bare (111)-oriented nickel surface, ordered monolayer of the carboxylic acid C3H6O2 (R-COOH → RCOO* + ½ H2, R = ethyl), 4.81 molecules/nm², 1 per cell / optB88-vdW on rev-vdW-DF2 geometries (remark: not checked against measurements; uncertain by about 0.2 μB) / change in spin moment of the ferromagnetic slab upon adsorption: 0.2 μB per molecule
bare Co(0001), ordered monolayer of the phosphonic acid C6H6F9O3P (R-PO(OH)2 → RPO3H* + ½ H2, R = 1H,1H,2H,2H-perfluorohexyl), 3.17 molecules per nm², 1 per cell / optB88-vdW on rev-vdW-DF2 geometries (remark: not checked against measurements; uncertain by about 0.2 μB) / change in spin moment of the ferromagnetic slab upon adsorption: 0.0 μB per molecule